Q: What does transition-state theory on r2SCAN+rVV10 give for bis(acetylacetonato)dioxomolybdenum adsorbed on hydroxylated monoclinic ZrO2(-111), with 4.5 bridging OH per nm² (1.33 nm² cell) (remark: not checked against measurements; includes a rearrangement of the surface)?
A: The Arrhenius activation energy Ea,des for desorption of the intact molecule, T = 250 °C is 2.09 eV, the log₁₀ of the Arrhenius prefactor for desorption of the intact molecule, in s⁻¹, at 250 °C is 21.1, the base-10 logarithm of the rate constant for desorption of the intact molecule in s⁻¹ at 150 °C is -3.8, the base-10 logarithm of the rate constant for desorption of the intact molecule in s⁻¹ at 250 °C is 1.0, the base-10 logarithm of the rate constant for desorption of the intact molecule in s⁻¹ at 350 °C is 4.2 and the base-10 logarithm of the rate constant for desorption of the intact molecule in s⁻¹ at 450 °C is 6.5.

Q: What does transition-state theory on rev-vdW-DF2//r2SCAN+rVV10 give for the reaction Ru(tmm)(CO)3 → Ru(tmm)(CO)3* (between the inhibitors; Ru(tmm)(CO)3 = tricarbonyl(trimethylenemethane)ruthenium) at a full inhibitor layer of (tert-butyl)(dimethylamino)dimethylsilane (bound by SiMe2(tBu)(NMe2) → SiC8H20N* + ½ H2; 1.9 per nm²) on clean Ru(0001) (10 Pa gas pressure, 1.57 nm² cell) (remark: not checked against measurements; from a constrained structure, not a true saddle; the inhibitors move aside, over an unknown barrier; the top may be a constrained point on the way into the layer; with estimated vibrations)?
A: The base-10 logarithm of the per-site net rate in s⁻¹ at 150 °C, assuming no competing reactions is -16.1, the base-10 logarithm of the per-site net rate in s⁻¹ at 250 °C, assuming no competing reactions is -13.4 and the base-10 logarithm of the per-site net rate in s⁻¹ at 350 °C, assuming no competing reactions is -11.5.